Computed values

Task: estimate the r2SCAN on HSE06 geometries result for a Sc substitutional in C (Fd-3m) (charge 0, spin 1/2, about Cs symmetry, nucleus: C with 4 C at 1.51 to 1.55 Å, 2.2 Å from the atom with the most spin, mean of 2 alike) (remark: in a test radical the isotropic part was over 25% off the all-electron value).
Answer: isotropic ¹³C hyperfine coupling a 12.2 MHz and axial ¹³C hyperfine coupling b (A∥ = a + 2b) 2.24 MHz

Task: estimate the HSE06 hybrid DFT result for a substitutional O impurity at the C site neighboring a substitutional Ti impurity at the Si site in 4H-SiC (4H polytype, charge +1, spin 1/2, on the hexagonal site of C and the quasi-cubic site of Si, about Cs symmetry, nucleus: C with 3 Si at 1.83 to 1.85 Å and 1 Ti at 2.00 Å, 2.0 Å from the atom with the most spin, mean of 2 alike).
Answer: isotropic ¹³C hyperfine coupling a -10.7 MHz, axial ¹³C hyperfine coupling b (A∥ = a + 2b) 0.61 MHz, net spin on the atom (in its Voronoi cell) -0.005 electrons, net s spin on the atom (in its PAW sphere) -0.002 electrons and net p spin on the atom (in its PAW sphere) -0.013 electrons